Computed values

Task: estimate the PW91 result for Sn$_2$CuAgNi$_4$ (space group Pm) (under +4.5% shear between [001] and [010]).
Answer: density of states within about 0.2 eV of the Fermi level 0.589 states/eV per atom

Q: What does DFT (LDA) give for copper scandium oxide (space group P4/mmm)?
A: The density of states within about 0.2 eV of the Fermi level is 0.288 states/eV per atom and the mean Fermi velocity is 5.506 10⁵ m/s.

Task: estimate the optB88-vdW result for NbTaHfN$_3$ (space group Imm2).
Answer: density of states within about 0.2 eV of the Fermi level 0.325 states/eV per atom

Q: What does DFT-r2SCAN give for Sn$_2$Ag$_5$Nb (space group Pmm2)?
A: The density of states within about 0.2 eV of the Fermi level is 0.501 states/eV per atom.

Task: estimate the DFT-PBEsol result for ThPt2Ge2 (space group P4/nmm) (-1% biaxial strain in the (001) plane).
Answer: density of states within about 0.2 eV of the Fermi level 0.406 states/eV per atom and mean in-plane stress, positive in tension -1.452 GPa

Q: What does DFT-r2SCAN give for Li3Ge (space group Fm-3m) (on the lattice of In3Ge) (remark: doubtful)?
A: The density of states within about 0.2 eV of the Fermi level is 0.497 states/eV per atom.

Q: What does DFT-r2SCAN give for Al$_2$CoPt (space group Fm$\bar{3}$m)?
A: The density of states within about 0.2 eV of the Fermi level is 0.197 states/eV per atom, the mean Fermi velocity is 9.784 10⁵ m/s, the spin polarisation near the Fermi level is 37.42 % and the largest spin moment on one atom is 1.303 μB.

Q: What does DFT-PBEsol give for Au$_2$Ba$_2$CS (space group P$\bar{6}$m2) (fixed Ba$_2$Ag$_2$CS cell)?
A: The density of states within about 0.2 eV of the Fermi level is 0.177 states/eV per atom.

Q: What does DFT-PBEsol give for RuCaO$_2$S (space group P4/mmm)?
A: The density of states within about 0.2 eV of the Fermi level is 0.526 states/eV per atom.

Task: estimate the SCAN result for Pb$_3$SiC$_2$ (space group P3m1) (under an applied pressure of 0.5 GPa).
Answer: density of states within about 0.2 eV of the Fermi level 0.266 states/eV per atom

Task: estimate the RPBE result for RhCoAl2 (space group P4/mmm).
Answer: density of states within about 0.2 eV of the Fermi level 0.395 states/eV per atom and mean Fermi velocity 3.636 10⁵ m/s

Task: estimate the DFT-PBEsol result for MoNbN$_2$ (space group P$\bar{3}$m1) (-4.5% axial strain in the [0001] direction).
Answer: density of states within about 0.2 eV of the Fermi level 0.381 states/eV per atom, mean Fermi velocity 6.081 10⁵ m/s, energy relative to the unstrained cell 49.87 meV/atom and uniaxial stress, positive in tension -34.75 GPa

Task: estimate the PW91 result for Ru$_6$Ge$_2$Si (space group P$\bar{6}$).
Answer: density of states within about 0.2 eV of the Fermi level 0.835 states/eV per atom

Q: What does PW91 give for Al$_3$AuHf$_2$ (space group R$\bar{3}$m) (under biaxial strain of +2.4% in the (11$\bar{2}$0) plane)?
A: The density of states within about 0.2 eV of the Fermi level is 0.689 states/eV per atom.

Q: What does DFT (LDA) give for NbNH (space group Pmn2$_1$) (fixed NbNF cell)?
A: The density of states within about 0.2 eV of the Fermi level is 0.287 states/eV per atom.

Task: estimate the PW91 result for AlGaNAs (space group P3m1) (remark: doubtful).
Answer: density of states within about 0.2 eV of the Fermi level 0.142 states/eV per atom

Q: What does AM05 give for CoP (space group P63/mmc)?
A: The density of states within about 0.2 eV of the Fermi level is 0.545 states/eV per atom and the mean Fermi velocity is 5.143 10⁵ m/s.

Task: estimate the DFT-PBE result for a sheet of HfZrSe2Te2 (+1.5% biaxial strain in its plane) (remark: doubtful).
Answer: density of states within about 0.2 eV of the Fermi level 0.168 states/eV per atom

Task: estimate the DFT (LDA) result for Zn$_2$CaPAs (space group P2/m).
Answer: density of states within about 0.2 eV of the Fermi level 0.257 states/eV per atom

Q: What does WC give for rock salt titanium nitride (space group Fm$\bar{3}$m) (-0.75% axial strain in the [110] direction)?
A: The density of states within about 0.2 eV of the Fermi level is 0.402 states/eV per atom and the mean Fermi velocity is 7.307 10⁵ m/s.

Task: estimate the DFT-PBE result for HfSi2N3 (space group I4/mmm).
Answer: density of states within about 0.2 eV of the Fermi level 0.435 states/eV per atom

Q: What does LAK give for GaAu$_2$ (space group I4/mmm)?
A: The density of states within about 0.2 eV of the Fermi level is 0.304 states/eV per atom and the mean Fermi velocity is 11.04 10⁵ m/s.

Q: What does DFT-PBEsol give for NiSbSe$_4$ (space group P2/m)?
A: The density of states within about 0.2 eV of the Fermi level is 0.481 states/eV per atom.

Q: What does DFT-PBE give for distrontium rhodate (space group I4/mmm) (under an applied pressure of 5 GPa)?
A: The density of states within about 0.2 eV of the Fermi level is 0.501 states/eV per atom, the spin polarisation near the Fermi level is -22.19 % and the largest spin moment on one atom is 0.456 μB.